Simulation summary

Compound  Symmetry  Functional  Result
BaAu11Ga  C2/m  r2SCAN  mean atoms-in-molecules (AIM) charge on Ba 1.41 e; mean atoms-in-molecules (AIM) charge on Au -0.20 e; mean atoms-in-molecules (AIM) charge on Ga 0.77 e
Ca3Y2TaN6  C2/m, No. 12  r2SCAN  mean atoms-in-molecules (AIM) charge on Ca 1.44 e; mean atoms-in-molecules (AIM) charge on Y 1.98 e; mean atoms-in-molecules (AIM) charge on Ta 2.53 e; mean atoms-in-molecules (AIM) charge on N -1.80 e
Bi3TcO7  P2_1, No. 4  r2SCAN  mean atoms-in-molecules (AIM) charge on Bi 1.99 e; mean atoms-in-molecules (AIM) charge on Tc 2.32 e; mean atoms-in-molecules (AIM) charge on O -1.18 e
Y2MoO6  I4_1/acd, No. 142  r2SCAN  mean atoms-in-molecules (AIM) charge on Y 2.26 e; mean atoms-in-molecules (AIM) charge on Mo 2.78 e; mean atoms-in-molecules (AIM) charge on O -1.22 e
YMgBi2  P4/nmm, No. 129  r²SCAN+rVV10  mean atoms-in-molecules (AIM) charge on Y 1.54 e; mean atoms-in-molecules (AIM) charge on Mg 1.47 e; mean atoms-in-molecules (AIM) charge on Bi -1.50 e
CsFe4HC13O13  Cc, No. 9  r²SCAN+rVV10  mean atoms-in-molecules (AIM) charge on Cs 0.95 e; mean atoms-in-molecules (AIM) charge on Fe 0.78 e; mean atoms-in-molecules (AIM) charge on H -0.24 e; mean atoms-in-molecules (AIM) charge on C 0.92 e; mean atoms-in-molecules (AIM) charge on O -1.21 e
La2PtAu3Sn4  P-4m2, No. 115  r2SCAN  mean atoms-in-molecules (AIM) charge on La 1.63 e; mean atoms-in-molecules (AIM) charge on Pt -1.22 e; mean atoms-in-molecules (AIM) charge on Au -1.12 e; mean atoms-in-molecules (AIM) charge on Sn 0.33 e
Y2Ni2Cu  C2/c, No. 15  r2SCAN  mean atoms-in-molecules (AIM) charge on Y 1.51 e; mean atoms-in-molecules (AIM) charge on Ni -1.10 e; mean atoms-in-molecules (AIM) charge on Cu -0.82 e
KErP4O12  P2_1, No. 4  r2SCAN  mean atoms-in-molecules (AIM) charge on K 0.89 e; mean atoms-in-molecules (AIM) charge on Er 2.39 e; mean atoms-in-molecules (AIM) charge on P 3.88 e; mean atoms-in-molecules (AIM) charge on O -1.57 e
Ba2AgSb  Amm2, No. 38  r²SCAN+rVV10  mean atoms-in-molecules (AIM) charge on Ba 1.22 e; mean atoms-in-molecules (AIM) charge on Ag -0.94 e; mean atoms-in-molecules (AIM) charge on Sb -1.51 e
CaCuF4  I4/mcm, No. 140  r2SCAN  mean atoms-in-molecules (AIM) charge on Ca 1.70 e; mean atoms-in-molecules (AIM) charge on Cu 1.39 e; mean atoms-in-molecules (AIM) charge on F -0.77 e
Y3Co4Ge4  I-43m, No. 217  r2SCAN  mean atoms-in-molecules (AIM) charge on Y 1.63 e; mean atoms-in-molecules (AIM) charge on Co -0.40 e; mean atoms-in-molecules (AIM) charge on Ge -0.82 e
SrCuScS3  C2/m, No. 12  r2SCAN  mean atoms-in-molecules (AIM) charge on Sr 1.52 e; mean atoms-in-molecules (AIM) charge on Cu 0.49 e; mean atoms-in-molecules (AIM) charge on Sc 1.87 e; mean atoms-in-molecules (AIM) charge on S -1.29 e
Pd4Pt4Bi  I4/mmm, No. 139  r2SCAN  mean atoms-in-molecules (AIM) charge on Pd -0.02 e; mean atoms-in-molecules (AIM) charge on Pt -0.20 e; mean atoms-in-molecules (AIM) charge on Bi 0.88 e
ordered Ba0.1Sr0.4Ca0.5  P4/mmm, No. 123  r2SCAN  mean atoms-in-molecules (AIM) charge on Ba 0.62 e; mean atoms-in-molecules (AIM) charge on Sr 0.86 e; mean atoms-in-molecules (AIM) charge on Ca -0.81 e
K2CuVTe4  Fddd, No. 70  r²SCAN+rVV10  mean atoms-in-molecules (AIM) charge on K 0.82 e; mean atoms-in-molecules (AIM) charge on Cu 0.18 e; mean atoms-in-molecules (AIM) charge on V 1.15 e; mean atoms-in-molecules (AIM) charge on Te -0.74 e
Li4ScF7  F-43m, No. 216  r2SCAN  mean atoms-in-molecules (AIM) charge on Li 0.91 e; mean atoms-in-molecules (AIM) charge on Sc 2.27 e; mean atoms-in-molecules (AIM) charge on F -0.84 e
Mg2PdSn  P6_3/mmc, No. 194  r2SCAN  mean atoms-in-molecules (AIM) charge on Mg 1.51 e; mean atoms-in-molecules (AIM) charge on Pd -2.42 e; mean atoms-in-molecules (AIM) charge on Sn -0.60 e
BaPt2Zn4  P42/mnm  r2SCAN  mean atoms-in-molecules (AIM) charge on Ba 1.28 e; mean atoms-in-molecules (AIM) charge on Pt -1.19 e; mean atoms-in-molecules (AIM) charge on Zn 0.28 e
CuFe3Cr8S16  R3m, No. 160  r2SCAN  mean atoms-in-molecules (AIM) charge on Cu 0.60 e; mean atoms-in-molecules (AIM) charge on Fe 1.15 e; mean atoms-in-molecules (AIM) charge on Cr 1.40 e; mean atoms-in-molecules (AIM) charge on S -0.96 e
La2Zn5Si3  P4mm, No. 99  r2SCAN  mean atoms-in-molecules (AIM) charge on La 1.47 e; mean atoms-in-molecules (AIM) charge on Zn -0.12 e; mean atoms-in-molecules (AIM) charge on Si -0.79 e
CoV3Sb2(PO4)6  P1, No. 1  r²SCAN+U  mean atoms-in-molecules (AIM) charge on Co 1.49 e; mean atoms-in-molecules (AIM) charge on V 2.17 e; mean atoms-in-molecules (AIM) charge on Sb 2.10 e; mean atoms-in-molecules (AIM) charge on P 3.89 e; mean atoms-in-molecules (AIM) charge on O -1.48 e
CaCoF5  P2_1/c, No. 14  r²SCAN+U  mean atoms-in-molecules (AIM) charge on Ca 1.71 e; mean atoms-in-molecules (AIM) charge on Co 2.02 e; mean atoms-in-molecules (AIM) charge on F -0.75 e
Y3AgGa2  P-3m1, No. 164  r2SCAN  mean atoms-in-molecules (AIM) charge on Y 1.53 e; mean atoms-in-molecules (AIM) charge on Ag -1.36 e; mean atoms-in-molecules (AIM) charge on Ga -1.61 e